{"formula": "Zr3Co2PtAl3", "sg": "P-62m", "xc": "PBEsol", "mean atomic volume [Å3/atom]": 16}
{"formula": "La2FeRhSi4", "sg": "Pm", "xc": "PBEsol", "mean atomic volume [Å3/atom]": 18}
{"formula": "Ge3SiC2", "sg": "P1", "xc": "r2SCAN", "mean atomic volume [Å3/atom]": 15}
{"formula": "Zr2Ni2Ag", "sg": "P4/mbm", "xc": "EAM (force field)", "mean atomic volume [Å3/atom]": 17}
{"formula": "Ti2AgAu3", "sg": "Imma", "xc": "PBEsol", "mean atomic volume [Å3/atom]": 17}
{"formula": "CuAg3Hg2Si2S8", "sg": "P1", "xc": "HSE06", "mean atomic volume [Å3/atom]": 22}
{"formula": "Zn2Sn2P2BiSb", "sg": "P1", "xc": "r2SCAN", "mean atomic volume [Å3/atom]": 27}
{"formula": "kesterite CuAgZnSnS4", "xc": "ωB97X", "mean atomic volume [Å3/atom]": 22}
{"formula": "Co5Te6", "sg": "R-3", "xc": "r2SCAN", "remark": "doubtful: a missing or small moment may come from starting with too little spin, or none", "mean atomic volume [Å3/atom]": 19}
{"formula": "Ti4NbRu5", "sg": "P4/mmm", "xc": "MACE-MPA-0 (machine-learned potential)", "mean atomic volume [Å3/atom]": 15}
{"formula": "PrMnGe", "sg": "P4/nmm", "xc": "CHGNet 0.3.0 (machine-learned potential)", "mean atomic volume [Å3/atom]": 21}
{"formula": "Fe2Ni", "sg": "Pnma", "xc": "r2SCAN", "mean atomic volume [Å3/atom]": 11}